DFT results

According to r2SCAN molecular dynamics, one impact of a neutral 15 eV He atom on uncovered W(100) substrate (projectile launched perpendicular to the surface, aimed to miss one top-layer tungsten atom by 1.87 Å and another by 1.94 Å, 0 K target, depths taken from the highest host atom, negative above it) (remark: one trajectory, not a mean) has a kinetic energy of the target slab 15.4 fs into the simulation of 0.34 eV, a kinetic energy of the target slab 18.5 fs into the simulation of 0.97 eV, a kinetic energy of the target slab 24.3 fs into the simulation of 1.10 eV, a kinetic energy of the target slab 26.9 fs into the simulation of 1.05 eV, a kinetic energy of the target slab 29.4 fs into the simulation of 0.99 eV and a kinetic energy of the target slab 34.4 fs into the simulation of 0.84 eV. At the r2SCAN molecular dynamics level, one impact of a neutral 50 eV Ar atom on Br/Si(100)-(2×1) (two Br per dimer, one on each atom) (incident along the normal, aimed at a point 0.1 Å from the highest atom, which is Br, on a line that passes 0.10 Å from Br 2.1 Å above the top and 0.70 Å from Si at the top, slab at 0 K, depths below the host's highest atom, negative above it) (remark: one trajectory, not a mean) shows a kinetic energy of the target slab 43.5 fs into the simulation of 36.60 eV, a kinetic energy of the target slab 83.9 fs into the simulation of 23.49 eV and a kinetic energy of the target slab 588.8 fs into the simulation of 8.33 eV. At the r2SCAN molecular dynamics level, one impact of a neutral 14.3 eV Xe atom on uncovered Pt(111) substrate (polar angle of incidence 45°, impact parameters of 1.63 Å and 1.95 Å with respect to two first-layer Pt atoms, surface temperature 0 K, depth counted downward from the top host atom) (remark: one trajectory, not a mean) shows a kinetic energy of the target slab 1.3 fs into the simulation of 0.00 eV, a kinetic energy of the target slab 16.5 fs into the simulation of 0.00 eV, a kinetic energy of the target slab 30.6 fs into the simulation of 0.00 eV, a kinetic energy of the target slab 44.7 fs into the simulation of 0.00 eV, a kinetic energy of the target slab 59 fs into the simulation of 0.00 eV and a kinetic energy of the target slab 73.5 fs into the simulation of 0.04 eV.